Simulation summary

Formula	Symmetry	Method	Shortest Y–neighbor distance in the first coordination shell [Å]	Maximum first-shell bond length around yttrium [Å]
M'-YTaO4	P2/c	PBEsol	2.275	2.494
YNbO4	P2/c, no. 13	PBEsol	2.294	2.429